Simulation summary

formula & system & method & remark & result \\
\hline
methyl-functionalized amorphous SiO$_{2}$ (model of SiOCH) with 2.8 Si-CH$_{3}$/nm² and 1.4 OH/nm² & reaction OH* + Hhfac → hfac* + H2O (Hhfac = hexafluoroacetylacetone (enol)), 1.45 nm² periodic slab, gas held at 10 Pa & transition-state theory on r²SCAN+rVV10 & not checked against measurements; one patch of a glass that a learned potential made; the slab may have a lower form & E$_{a}$ for desorption of the gaseous product (Arrhenius, 250 °C) 0.14 eV; log10 A (s⁻¹) for desorption of the gaseous product at 250 °C 14.3; lg(k$_{des}$/s⁻¹) for gaseous product desorption, T = 250 °C 13.0 \\
hydroxylated m-ZrO$_{2}$(-111) slab carrying 4.5 bridging OH per nm² & reaction C4H12NOSi* + H2O → C4H13NOSi + OH* at a full inhibitor layer of bis(dimethylamino)dimethylsilane (bound by SiMe2(NMe2)2 + H* → SiC4H12N* + C2H7N; 2.3 per nm²), 1.33 nm² periodic slab, gas held at 10 Pa & transition-state theory on rev-vdW-DF2//r²SCAN+rVV10 & r2SCAN+rVV10 missed its lab check on layers' densities and losses & E$_{a}$ for desorption of the gaseous product (Arrhenius, 250 °C) 1.14 eV; lg(k$_{des}$/s⁻¹) for gaseous product desorption, T = 250 °C 6.9 \\
amorphous HfO2 with 6.7 OH per nm² & reaction OH* + HCOOH → O2CH* + H2O, 1.19 nm² cell, gas at 10 Pa & transition-state theory on ωB97M-V//r²SCAN+rVV10 & not checked against measurements; an upper limit; one patch of a glass that a learned potential made & E$_{a}$ for desorption of the gaseous product (Arrhenius, 250 °C) 1.07 eV; lg(k$_{des}$/s⁻¹) for gaseous product desorption, T = 250 °C 6.7 \\
a-Ta$_{2}$O$_{5}$ with an OH site density of 4.7 sites/nm² & reaction O-H* + SiMe2(NMe2)2 → O-SiMe2(NMe2)* + HNMe2 (SiMe2(NMe2)2 = bis(dimethylamino)dimethylsilane), 1.27 nm² periodic slab, gas held at 10 Pa & transition-state theory on HSE06-D3(BJ)//r²SCAN+rVV10 & not checked against measurements; one patch of a glass that a learned potential made; the slab has a lower form; with estimated vibrations & E$_{a}$ for desorption of the gaseous product (Arrhenius, 250 °C) 0.65 eV; lg(k$_{des}$/s⁻¹) for gaseous product desorption, T = 250 °C 8.9 \\